Computed values

interstitial H near the interface of SiO2 on Ge(001), 5.6 Å into the amorphous SiO2 from interface 2, bonded to 1 O at charge +1, bonded to 1 Si at charge -1
functional: r2SCAN
remark: one site in one model; shallow levels aren't counted; its depth differs with its charge
stable charge across the gap of Ge: 1 e

near-interface Ge dangling bond (three O neighbours) with an extra Br, GeO$_{2}$ on Ge(001), 3.6 Å into the a-GeO$_{2}$ from interface 2
functional: HISS
remark: one site in one model; shallow levels aren't counted; a lower structure may be missing
stable charge across the gap of Ge: 0.00 e